alpha-V$_{2}$O$_{5}$, (001) biaxial strain, ε$_{∥}$ = +1%, ε$_{⊥}$ = 0 / r²SCAN / lowest optical phonon at the zone centre (negative if imaginary) 67.05 cm⁻¹ / mean electronic relative permittivity 5.006 / long-wavelength refractive index (mean over directions) 2.237; vs expt.: unstrained V2O5 (Pmmn): electronic permittivity 4, refractive index 2.42